Simulation summary

| Compound | System | Functional | Remark | Result |
|---|---|---|---|---|
| hydroxylated monoclinic HfO2(-111), with 2.3 terminal OH, 2.3 bridging OH and 2.3 H2O per nm² | C atom (in C6H18N3Zr; bonded to 3 H and N; one of 6 alike) of the adsorbed product of the step O-H* + Zr(NMe2)4 → O-Zr(NMe2)3* + HNMe2, coverage 0.76 per nm² | r2SCAN on r2SCAN+rVV10 geometries | the product may have lower forms | Q<sub>Bader</sub> of C (ground state) 0.37 e; C Bader charge (core-hole state, incl. hole charge) -0.75 e; number of electrons gained by the adsorbate on core-hole formation from Bader analysis, which overestimates the charge transfer 0.12; CLS_max − CLS_min for C 1s over like atoms (initial state) 0.53 eV |
| clean GaN(10-10) | C atom (bonded to H and 2 C; C-C 1.39 Å) of intact adsorbed pyridine, areal coverage of 1.01 per square nanometer | r2SCAN on r2SCAN+rVV10 geometries | less sure, as electrons probably drifted into a level that the hole pulls down | C Bader charge (core-hole state, incl. hole charge) -1.21 e; number of electrons gained by the adsorbate on core-hole formation from Bader analysis, which overestimates the charge transfer 0.31 |
| Si(100)-(2×1):H,NH<sub>2</sub> with one of each on every dimer and all NH<sub>2</sub> along the same edge of the row | C atom (bonded to 3 H and C; one of 3 alike) of intact adsorbed AlEt3, areal coverage of 0.85 per square nanometer | r2SCAN on r2SCAN+rVV10 geometries | - | Q<sub>Bader</sub> of C (ground state) 0.03 e; C Bader charge (core-hole state, incl. hole charge) -1.11 e; number of electrons gained by the adsorbate on core-hole formation from Bader analysis, which overestimates the charge transfer 0.08; CLS_max − CLS_min for C 1s over like atoms (initial state) 0.11 eV |
| bare α-Al2O3(0001) | C atom (in C2H6ClSi; bonded to 3 H and Si; C-Si 1.83 Å) of reacted SiMe2Cl2 (split into C2H6ClSi (on O) and Cl (on Al)), coverage 0.73 per nm² | r2SCAN on r2SCAN+rVV10 geometries | other products may be lower | Q<sub>Bader</sub> of C (ground state) -0.83 e; C Bader charge (core-hole state, incl. hole charge) -1.47 e; number of electrons gained by the adsorbate on core-hole formation from Bader analysis, which overestimates the charge transfer 0.10 |
| 4H-silicon carbide | complex of a C-on-Si antisite and Ga at the Si position (CSi–GaSi), 4H, charge -1, sites Si[4 C, 1.89–1.90 Å] and Si[4 C, 1.88–1.89 Å] | r²SCAN | - | net atomic charge from Bader analysis for one C atom 1.0 Å from the center of the defect -1.78 e; net atomic charge from Bader analysis for one C atom 1.5 Å from the center of the defect 0.09 e; net atomic charge from Bader analysis for one C atom 2.2 Å from the center of the defect -2.57 e; C Bader charge averaged over 2 atoms located 2.3 Å from the center of the defect -2.04 e; Si Bader charge averaged over 4 atoms located 2.6 Å from the center of the defect 2.75 e; average Bader charge of 2 C atoms 3.1 Å from the defect center (lower-valued of 2 types at that distance) -2.56 e |
| clean C54-TiSi<sub>2</sub>(001) | C atom (bonded to 3 H and N, and to Ti of the surface; one of 2 alike) of intact adsorbed Ta(NMe2)5, areal coverage of 0.64 per square nanometer | r2SCAN on r2SCAN+rVV10 geometries | the thin slab distorts; the surface is metastable, as it has a lower form; at best metastable, as a reacted form is lower | Q<sub>Bader</sub> of C (ground state) 0.38 e; C Bader charge (core-hole state, incl. hole charge) -0.80 e; number of electrons gained by the adsorbate on core-hole formation from Bader analysis, which overestimates the charge transfer 0.41 |
| α-cristobalite SiO<sub>2</sub>(101) surface with 4.9 single silanol groups per nm² | C atom (bonded to 3 C and Y; one of 3 alike) of intact adsorbed Y(EtCp)3, areal coverage of 0.61 per square nanometer | r2SCAN on r2SCAN+rVV10 geometries | - | Q<sub>Bader</sub> of C (ground state) -0.02 e; C Bader charge (core-hole state, incl. hole charge) -1.24 e; number of electrons gained by the adsorbate on core-hole formation from Bader analysis, which overestimates the charge transfer 0.07; CLS_max − CLS_min for C 1s over like atoms (initial state) 0.15 eV |
| uncovered (111) face of iridium | C atom (in C2H5N; bonded to 3 H and N) of the adsorbed product of the step NMe2* → MeN=CH2* + H* (earlier: NMe2 is adsorbed alone), areal coverage of 0.98 per square nanometer | r2SCAN on r2SCAN+rVV10 geometries | the product may have lower forms | Q<sub>Bader</sub> of C (ground state) 0.29 e; C Bader charge (core-hole state, incl. hole charge) -0.80 e; number of electrons gained by the adsorbate on core-hole formation from Bader analysis, which overestimates the charge transfer 0.57 |
| amorphous InGaZnO<sub>4</sub> surface with OH at an areal density of 6.9 nm⁻² | C atom (in C4H11O3Si; bonded to 2 H, O and C; one of 2 alike) of the adsorbed product of the step O-Si(OEt)3* + H2O → O-Si(OH)(OEt)2* + EtOH (earlier: Si(OEt)4 binds at O-H and loses OEt as EtOH), areal coverage of 0.86 per square nanometer | r2SCAN on r2SCAN+rVV10 geometries | one small patch, and a learned potential made the glass; the surface is metastable, as it has a lower form; the product may have lower forms | Q<sub>Bader</sub> of C (ground state) 0.49 e; C Bader charge (core-hole state, incl. hole charge) -0.55 e; number of electrons gained by the adsorbate on core-hole formation from Bader analysis, which overestimates the charge transfer 0.09; CLS_max − CLS_min for C 1s over like atoms (initial state) 0.20 eV |
| H/Ru(0001) (1 ML, fcc hollow) | C atom (in a molecule with no bond to the surface; bonded to N and 2 C) of intact adsorbed aniline, areal coverage of 0.99 per square nanometer | r2SCAN on r2SCAN+rVV10 geometries | - | Q<sub>Bader</sub> of C (ground state) 0.38 e |
| uncovered (110) face of molybdenum | C atom (bonded to 2 H, N and C; one of 4 alike) of intact adsorbed SiH2(NEt2)2, areal coverage of 0.65 per square nanometer | r2SCAN on r2SCAN+rVV10 geometries | at best metastable, as a reacted form is lower | Q<sub>Bader</sub> of C (ground state) 0.33 e; C Bader charge (core-hole state, incl. hole charge) -0.76 e; number of electrons gained by the adsorbate on core-hole formation from Bader analysis, which overestimates the charge transfer 0.50; CLS_max − CLS_min for C 1s over like atoms (initial state) 0.06 eV |
| (0001) face of hexagonal-phase La<sub>2</sub>O<sub>3</sub> after hydroxylation, with OH at an areal density of 10.0 nm⁻² | C atom (in C9H24HfN3; bonded to 2 H, N and C; one of 3 alike) of the adsorbed product of the step O-H* + Hf(NEtMe)4 → O-Hf(NEtMe)3* + HNEtMe, areal coverage of 0.83 per square nanometer | r2SCAN on r2SCAN+rVV10 geometries | one of several forms of this termination; the surface is metastable, as it has a lower form; the product may have lower forms | Q<sub>Bader</sub> of C (ground state) 0.43 e; CLS_max − CLS_min for C 1s over like atoms (initial state) 0.41 eV |
| hydroxylated bixbyite In2O3(111), with 3.4 bridging OH per nm² | C atom (in C5HF6O2; bonded to 3 F and C; C-F 1.33 to 1.37 Å, C-C 1.54 Å) of reacted hexafluoroacetylacetone (enol) (split into C5HF6O2 (on In) and H (on O)), coverage 0.56 per nm² | r2SCAN on r2SCAN+rVV10 geometries | other products may be lower | Q<sub>Bader</sub> of C (ground state) 1.82 e |
| 2H-aluminum nitride | complex of C at the N position and Sc at the Al position (CN–ScAl), charge +3, atom: C with 1 N at 1.39 Å, 2 Al at 1.99 to 2.00 Å and 1 Sc at 2.38 Å, part of the defect | r²SCAN | - | QTAIM atomic charge of C in the ground state -0.65 e |
| uncovered (110) face of tantalum | C atom (in CH3Ga; bonded to 3 H and Ga) of reacted GaMe3 (split into CH3Ga (on Ta) and 2 × CH3 (on Ta)), areal coverage of 0.81 per square nanometer | r2SCAN on r2SCAN+rVV10 geometries | other products may be lower | Q<sub>Bader</sub> of C (ground state) -0.43 e |
| uncovered (110) face of tungsten | C atom (in C12H30MoN4; bonded to N and 3 C; one of 2 alike) of reacted Mo(NtBu)2(NMe2)2 (split into C10H24MoN3 (on W) and C2H6N (on W)), areal coverage of 0.67 per square nanometer | r2SCAN on r2SCAN+rVV10 geometries | other products may be lower | Q<sub>Bader</sub> of C (ground state) 0.41 e; C Bader charge (core-hole state, incl. hole charge) -0.66 e; number of electrons gained by the adsorbate on core-hole formation from Bader analysis, which overestimates the charge transfer 0.65; CLS_max − CLS_min for C 1s over like atoms (initial state) 0.08 eV |